According to r2SCAN+rVV10//rev-vdW-DF2, the reaction NH2NH* → NH2N* + H* on Hf/N-terminated HfN(100) (remark: not checked against measurements; the program warned about an electronic state) has a surface reaction energy ΔE, each adsorbate in its own cell of 0.36 eV.

At the r2SCAN+rVV10 level, the reaction O-H* + Ru(acac)2(CO)2 → O-Ru(acac)(CO)2* + Hacac (Ru(acac)2(CO)2 = bis(acetylacetonato)dicarbonylruthenium) at a full inhibitor layer of acetic acid (bound by AcOH + OH* → C2H3O2* + H2O; 3.4 per nm²) on amorphous SiO2 with 4.1 OH per nm² (1.45 nm² cell) (remark: not checked against measurements; one patch of a glass that a learned potential made; other bonds change too; the slab has a lower form) shows an adsorbed-product state energy with respect to the isolated reactants of 0.62 eV and an E(separated products) − E(separated reactants) of 0.70 eV.